BAlP2 [P3m1] / MS2 / average electron effective mass 0.30 m0